DFT results

When Cs4OsH6 (Im-3m) is calculated with hybrid DFT (HSE06), the calculated E_g is 0.00 eV. We ran DFT (r2SCAN) on monoclinic intermetallic Y2NiZn2 (C2/m, monoclinic) and found that its calculated E_g is 0.00 eV. We ran hybrid DFT (HSE06) on monoclinic strontium yttrium cobalt oxide SrYCoO4 (C2, monoclinic) and found that its calculated E_g is 3.02 eV. When monoclinic silver copper fluoride Ag2Cu2F5 (Cm, monoclinic) is calculated with hybrid DFT (HSE06), the calculated E_g is 0.00 eV. When monoclinic ZnCoTe3O8 (C2, monoclinic) is calculated with hybrid DFT (HSE06), the calculated E_g is 4.10 eV. We ran hybrid DFT (HSE06) on rhombohedral copper hafnium sulfide Cu4Hf7S16 (R3m, rhombohedral) and found that its calculated E_g is 1.21 eV. We ran hybrid DFT (HSE06) on monoclinic strontium aluminum molybdenum oxide Sr6AlMo3O14 (C2, monoclinic) and found that its calculated E_g is 1.27 eV. When trigonal Ac2PH2Cl (P-3m1, trigonal) is calculated with hybrid DFT (HSE06), the calculated E_g is 2.23 eV. When orthorhombic Sc3PdGa2AlGe2 (Amm2, orthorhombic) is calculated with DFT (r2SCAN), the calculated E_g is 0.00 eV. We ran hybrid DFT (HSE06) on orthorhombic calcium manganese arsenide Ca2MnAs2 (Ibam, orthorhombic) and found that its calculated E_g is 1.89 eV. We ran hybrid DFT (HSE06) on monoclinic C12H6MnN2O4 (C2/c, monoclinic) and found that its calculated E_g is 2.71 eV. When monoclinic Ca4AsTe2Cl (P2/m, monoclinic) is calculated with r²SCAN+rVV10, the calculated E_g is 1.26 eV.